{"compound": "HCO adsorbed on Rh(111) precovered with 1.3 (Cp) per nm²", "system": "1.57 nm² cell", "method": "rev-vdW-DF2", "smallest bond length between C of the adsorbate and Rh of the surface [angstrom]": 2.07, "smallest bond length between O of the adsorbate and Rh of the surface [angstrom]": 2.10, "C–H bond length in the adsorbate [angstrom]": 1.11, "C–O bond length in the adsorbate [angstrom]": 1.30}
{"compound": "CH₃(ads) on (Al,Rh)-terminated RhAl(110) with Cl preadsorbed at 5.9 nm⁻²", "system": "1.01 nm² cell", "method": "rev-vdW-DF2", "smallest bond length between C of the adsorbate and Rh of the surface [angstrom]": 2.19, "C–H bond length in the adsorbate [angstrom]": 1.10}